Formula	Space group	System	Functional	Result
Pa<sub>3</sub>As<sub>4</sub>	I-43d	germanium dopant on an arsenic site, 1/16 substitution	r2SCAN meta-GGA	density of states within about 0.4 eV of the Fermi level 1.647 states/eV per atom
NiV(110)	P4/mmm	5.3 Å thick	r2SCAN meta-GGA	calculated band gap 0.0 eV
Co<sub>4</sub>Rh	R-3m	-	PET-OMat-S (machine-learned potential)	energy of formation 0.1 eV/atom
ScNiAl	P-62m	-	MACE-MPA-0 (machine-learned potential)	bulk modulus 100 GPa